cuprostibite (Cu2Sb) / r²SCAN / energy of formation 0.03 eV/atom; vs lab value: formation enthalpy -2.75 kcal/mol, or -0.0398 eV/atom
K4Na2PSb (P-6m2) / PET-OMat-S (machine-learned potential) / energy of formation -0.35 eV/atom
PbTi2SnO6 (Amm2) / SevenNet-l3i5 (machine-learned potential) / energy of formation -2.32 eV/atom
SrCaAsBr (R3m) / LDA (remark: doubtful: it includes the strain energy of another functional's geometry) / energy of formation -1.70 eV/atom
K5H4Cl (Immm) / LDA (remark: doubtful: it includes the strain energy of another functional's geometry) / energy of formation -0.65 eV/atom
In6S2Se2Te5 (C2/m) / r²SCAN (remark: doubtful: it includes the strain energy of another functional's geometry) / energy of formation -0.50 eV/atom
CoNiIn2 (P4/mmm) / r²SCAN / energy of formation 0.02 eV/atom
CdAg6Al (P4/mmm) / PET-MAD-S 1.6 (machine-learned potential) / energy of formation -0.02 eV/atom
Cu2GaAsSe4 (I-42m) / LDA / energy of formation -0.19 eV/atom
chalcopyrite Ga0.5Al0.5As / optB88-vdW / energy of formation -0.48 eV/atom
Sc2BiAsO6 (R3m) / HSE06 (remark: doubtful: it includes the strain energy of another functional's geometry) / energy of formation -2.42 eV/atom
BiAlSe3 (R3m) / LDA / energy of formation -0.54 eV/atom
Nb2MoRu4Rh (P4/mmm) / MACE-MPA-0 (machine-learned potential) / energy of formation -0.12 eV/atom
CsIn4I5 (I4/m) / LDA / energy of formation -0.90 eV/atom
K2H2I3Br (P3m1) / r²SCAN / energy of formation -1.00 eV/atom
La6BiPSe4 (C2/m) / PBEsol / energy of formation -1.79 eV/atom
NbRh (Pm-3m) / r²SCAN / energy of formation -0.19 eV/atom
Cd2OTe (Pnma) / SevenNet-l3i5 (machine-learned potential) / energy of formation -0.61 eV/atom
KLu2NbO6 (C2/m) / HSE06 (remark: doubtful: it includes the strain energy of another functional's geometry) / energy of formation -3.14 eV/atom
Be2PAt (I-42d) / PET-MAD-S 1.6+D3(BJ) (machine-learned potential) / energy of formation -0.30 eV/atom
ordered CaIn1.5Ga0.5Te4 (Pm) / PBEsol / energy of formation -0.65 eV/atom
In2Al3AsBi4 (R3m) / vdW-DF2 / energy of formation -0.10 eV/atom
SrCdCu2As2 (P-3m1) / TM (remark: doubtful: it includes the strain energy of another functional's geometry) / energy of formation -0.42 eV/atom
ordered Zn0.25Cd0.75Te (R3m) / rev-vdW-DF2 / energy of formation -0.49 eV/atom